Compound & Symmetry & System & Method & Result \\
\hline
Zn$_2$Ag$_4$CaSr$_5$ & C2/m & under 8 GPa & r2SCAN & lowest optical phonon frequency at Γ (imaginary shown as negative) 29.45 cm⁻¹ \\
MgGe4Se5 & C2/m & - & SevenNet-l3i5 (machine-learned potential) & lowest optical phonon frequency at Γ (imaginary shown as negative) -67.45 cm⁻¹ \\
Ga$_2$Ti$_6$C & Fm$\bar{3}$m & - & PBEsol & lowest optical phonon frequency at Γ (imaginary shown as negative) 110.8 cm⁻¹ \\
Mo$_3$V$_5$ & P4/mmm & - & MACE-MPA-0 (machine-learned potential) & lowest optical phonon frequency at Γ (imaginary shown as negative) 64.17 cm⁻¹ \\
Zr2Te & P-3m1 & - & SevenNet-l3i5 (machine-learned potential) & lowest optical phonon frequency at Γ (imaginary shown as negative) 102.3 cm⁻¹ \\
manganese aluminum germanide & I4mm & - & PET-OMat-S (machine-learned potential) & lowest optical phonon frequency at Γ (imaginary shown as negative) 223.8 cm⁻¹ \\
CdZr$_2$N & Cmcm & - & r2SCAN & lowest optical phonon frequency at Γ (imaginary shown as negative) 61.95 cm⁻¹ \\
PdMoNb & P4/nmm & - & CHGNet 0.3.0 (machine-learned potential) & lowest optical phonon frequency at Γ (imaginary shown as negative) 53.60 cm⁻¹ \\
Ca$_2$MgNBi & P4/mmm & lattice parameters set to Ca$_2$MgNSb values & PBEsol & lowest optical phonon frequency at Γ (imaginary shown as negative) 90.43 cm⁻¹ \\
Zn$_3$Sr$_2$BaO$_6$ & C2 & under 4.5 GPa & r2SCAN & lowest optical phonon frequency at Γ (imaginary shown as negative) 57.87 cm⁻¹; ⟨ε$_∞$⟩ 3.741; polarization-averaged long-wavelength refractive index 1.934 \\
La$_2$Ag$_2$ON$_3$ & Pm & - & HSE06 & lowest optical phonon frequency at Γ (imaginary shown as negative) 43.52 cm⁻¹ \\
In$_3$Sc$_2$YTe$_6$ & C2/m & - & SevenNet-0 (machine-learned potential) & lowest optical phonon frequency at Γ (imaginary shown as negative) 29.44 cm⁻¹ \\
Al$_2$CuAsSe$_2$ & I$\bar{4}$m2 & - & PBEsol & lowest optical phonon frequency at Γ (imaginary shown as negative) 59.99 cm⁻¹ \\
Mg$_5$SSe$_3$Te & R3m & - & SevenNet-l3i5 (machine-learned potential) & lowest optical phonon frequency at Γ (imaginary shown as negative) 34.46 cm⁻¹ \\
AgCsPo & P4/nmm & (001)-plane biaxial strain: +2% & PET-MAD-S 1.6 (machine-learned potential) & lowest optical phonon frequency at Γ (imaginary shown as negative) 15.16 cm⁻¹ \\
Pt$_3$RhCa$_2$ & R$\bar{3}$m & +4.5% shear deformation between [1$\bar{1}$00] and [0001] & PET-OMat-S (machine-learned potential) & lowest optical phonon frequency at Γ (imaginary shown as negative) 75.51 cm⁻¹ \\